Ni5Nb (space group Cmmm) by PBEsol → mean density of states in a window of roughly ±0.2 eV centred on E_F 0.854 states/eV per atom, G_H 97.57 GPa, E_Hill 256.5 GPa, Poisson's ratio (Voigt–Reuss–Hill average) 0.314, polycrystalline longitudinal elastic wave velocity v_l 6.197 km/s, v_t (polycrystal) 3.225 km/s
LaNa2Ba (space group P4/mmm) by BLYP → mean density of states in a window of roughly ±0.2 eV centred on E_F 1.327 states/eV per atom
Cu2In (space group C2/c), -1.2% biaxial strain in the (010) plane by HSE06 → mean density of states in a window of roughly ±0.2 eV centred on E_F 0.246 states/eV per atom, total energy per atom referenced to zero strain 2.064 meV/atom, ⟨σ_∥⟩ (tension positive) -1.916 GPa
CuAgLaCa (space group F-43m) by HSE06 → mean density of states in a window of roughly ±0.2 eV centred on E_F 0.723 states/eV per atom, mean Fermi velocity ⟨v_F⟩ 4.680 10⁵ m/s
Cu2Al3 (space group P-3m1) by HSE06 → mean density of states in a window of roughly ±0.2 eV centred on E_F 0.206 states/eV per atom
Al5CuLa (space group P4/mmm) by r²SCAN → mean density of states in a window of roughly ±0.2 eV centred on E_F 0.334 states/eV per atom
HfCu2Zn (space group P4/mmm) by HSE06 → mean density of states in a window of roughly ±0.2 eV centred on E_F 0.673 states/eV per atom
ScGd3O (space group Pm-3m), (001) plane strained biaxially by +2.4% by r²SCAN (remark: not the ground state) → mean density of states in a window of roughly ±0.2 eV centred on E_F 0.765 states/eV per atom, spin polarization P close to the Fermi level 19.86 %, highest spin magnetic moment among all atomic sites 7.294 Bohr magnetons, total energy per atom referenced to zero strain 7.857 meV/atom, ⟨σ_∥⟩ (tension positive) 2.153 GPa